DFT results

vdW-DF predicts that Rb2TiClBr5 (I4mm, no. 107) (remark: doubtful) has a hole eff. mass (directional harmonic avg.) of 1.330 m_e.